GdScSi2 (#31) by PBE -> highest magnetic moment on any atom 7.03 Bohr magnetons, net magnetization 0.00 T, Fermi-level spin polarization magnitude 0.0 %, magnetic energy difference ΔE = E_other − EFM (lowest-energy other order) -9 meV per magnetic atom
CoO2 (#164) by PBE -> highest magnetic moment on any atom 0.71 Bohr magnetons, net magnetization 0.00 T, Fermi-level spin polarization magnitude 0.0 %, magnetic energy difference ΔE = E_other − EFM (lowest-energy other order) -1 meV per magnetic atom
Ti3Cr4As7 (#166) by r2SCAN (remark: the magnetic order is undecided) -> highest magnetic moment on any atom 3.09 Bohr magnetons, net magnetization 0.00 T, Fermi-level spin polarization magnitude 0.0 %, magnetic energy difference ΔE = E_other − EFM (lowest-energy other order) -1 meV per magnetic atom
Ag2CuO2 (#71) by HSE06 -> highest magnetic moment on any atom 0.68 Bohr magnetons, net magnetization 0.00 T